Simulation summary

Mo1 Ru3 (P6_3/mmc, No. 194), (0001) facet, film 6.4 angstroms in thickness
functional: r²SCAN
γ_surf: 2.68 J m-2

gallium niobate (C2/m, No. 12), (0 0 1) facet, film 12.6 angstroms in thickness
functional: HSE06@PBE
E_vac − E_VBM: 8.10 eV

Hf1 O4 Sn1 (Cmmm, No. 65), (1 0 0) facet, film 13.5 angstroms in thickness
functional: optB88-vdW
γ_surf: 1.14 J m-2

alpha-cristobalite-like carbon dioxide, (1 0 0) facet, film 9.9 angstroms in thickness
functional: PBE0@PBE
calculated energy gap: 7.28 eV

Al1 Ga1 S3 (C2/m, No. 12)
functional: GGA-PBE
remark: doubtful
directional harmonic mean hole mass ⟨1/m_h*⟩⁻¹: 0.463 m_0

Sb2 Sn1 Te4 (R-3m, No. 166), neutral Sn self-interstitial, 28 atoms per supercell, pure elements as reference
functional: LDA
remark: doubtful: it includes the strain energy of another functional's geometry
E_form: 1.36 eV

C1 N1 Zr2 (R-3m, No. 166), (11-20) facet, film 8.2 angstroms in thickness
functional: GGA-PBEsol
mean distance to the closest neighbouring atom: 2.203 Å
slab thickness between the outermost nuclei: 6.477 Å
minimum distance between any two atoms: 2.157 Å

Hf3 N4 Zr1 (Pm-3m, No. 221)
functional: TPSS
density of electronic states g(E) within roughly 0.4 eV on either side of the Fermi level: 0.276 states/eV per atom

Al1 Ga5 P6 (P31m, No. 157)
functional: PET-OMat-S (machine-learned potential)
ΔH_mix relative to GaP (P63mc) and AlP (P63mc): 0.719 meV atom⁻¹

Cu2 Er1 Y1 (Fm-3m, No. 225), (1 1 0) facet, film 4.8 angstroms in thickness
functional: GGA-PBE
remark: doubtful
electron work function: 3.00 eV

Al1 As1 In2 P2 (Imm2, No. 44), (0 1 0) facet, film 12.4 angstroms in thickness
functional: RPBE
calculated lowest direct bandgap: 1.311 eV

Pb6 Se1 Te5 (P-3m1, No. 164), (10-10) facet, film 11.7 angstroms in thickness
functional: r²SCAN
E_vac − E_VBM: 4.77 eV